| compound | symmetry | system | theory | remark | result |
|---|---|---|---|---|---|
| HfFeNiSi2 | No. 119 | - | PBEsol+DMFT | - | computed E_gap 0.00 eV |
| ordered Mg0.5Zn0.5Se | No. 26 | Cl incorporated on the Se sublattice (ClSe) (site 2 of 2), 1 of 16 replaced | LDA | doubtful: it includes the strain energy of another functional's geometry | energy of substitution 0.97 eV |
| Sr2Ag | No. 12 | Ba incorporated on the Sr sublattice (BaSr) (3-fold site), 1 of 24 replaced | r²SCAN | - | lattice constant a 14.41 Å; length of lattice vector b 4.366 Å; cell length c 9.617 Å; average bond length at the dopant site (3 nearest neighbors) 3.427 Å; relative change in mean atomic volume 0.724 % |
| ordered GaP0.125As0.875 | No. 8 | Si incorporated on the Ga sublattice (SiGa) (site 2 of 8), 1 of 16 replaced | r²SCAN | - | lattice constant a 26.08 Å; length of lattice vector b 4.017 Å; cell length c 6.914 Å; average bond length at the dopant site (4 nearest neighbors) 2.404 Å; relative change in mean atomic volume 0.594 % |
| MgMn2Cl6 | C2/m | sheet, 1 layer | HSE | not the ground state | net spin moment 1.11 μB/atom |
| AgIn5 (010) | No. 65 | film 13.1 angstroms in thickness | r²SCAN | doubtful | density of states within about 0.2 eV of the Fermi energy 0.399 states/eV per atom |
| SrZn2Al6 | No. 123 | neutral Sr-on-Al antisite (SrAl) (site 1 of 3), 36-atom supercell, elemental reference states | r²SCAN | - | E_f 1.15 eV |
| SnSe2 | R-3m | sheet, 5 layers | r2SCAN+D3(BJ) | - | energy of cleavage 0.29 J/m² |